Calculated properties

When NbTa5Mo6 [Immm] (on the lattice of NbW5Mo6) is calculated with r²SCAN+rVV10, the density of states within about 0.4 eV of the Fermi energy is 0.657 states/eV per atom.
We ran vdW-DF-cx on Nb6MoRu [Fmmm] and found that its density of states within about 0.4 eV of the Fermi energy is 0.736 states/eV per atom.